Computed values

Crystal; Space group; System; Theory; Remark; Result
Ba17MnCr12S36; P1; -; DFT-HSE06; -; volume 23.7 Å³ per atom
Ca2ZnP2; Cmc21; (001) surface; DFT-r2SCAN; may be polar; surface energy 0.95 J/m²